* amorphous InGaZnO4 (cooled at 270 K/ps), O atom (neighbours Zn at 1.92 Å (which has 4 O), Zn at 2.03 Å (4 O), In at 2.09 Å (6 O), In at 2.28 Å (6 O); 1.77 Å from the defect) at an O vacancy (charge +2; the missing O was bonded to 1 In, 1 Ga and 2 Zn; nearest metals Zn at 1.6 Å, In at 2.3 Å, Zn at 2.3 Å, Ga at 2.7 Å and In at 3.4 Å): HSE06 on r2SCAN geometries (remark: such values missed their lab check; a learned potential made the glass; the sign means little, as η is near 1) ¹⁷O quadrupole coupling constant (C_Q) -2.06 MHz, asymmetry parameter of the nuclear quadrupole interaction 0.90